Computed values

Within HSE, tetragonal KAgSe [P4/nmm] is found to have a calculated minimum direct band gap of 1.43 eV and a calculated energy gap including spin-orbit interaction of 1.34 eV.
Within HSE, orthorhombic Y3NbO7 [Imma] is found to have a calculated minimum direct band gap of 4.33 eV.
Within r²SCAN+U, Y3MoO6 [R-3] is found to have a calculated minimum direct band gap of 3.39 eV.
orthorhombic scandium chromate [Fmm2] was studied in HSE, where its calculated minimum direct band gap equals 2.98 eV.
Mg9Zn8Mn8O25 [I4/mmm] was studied in HSE, where its calculated minimum direct band gap equals 2.68 eV.
Within r²SCAN+U+rVV10, monoclinic PbMn4O9 [C2/m] is found to have a calculated minimum direct band gap of 1.96 eV.
Within HSE, tetragonal Sn2Nb2O7 [I-42d] is found to have a calculated minimum direct band gap of 1.23 eV.
cubic Ca2BiI [Fd-3m] was studied in HSE, where its calculated minimum direct band gap equals 1.59 eV.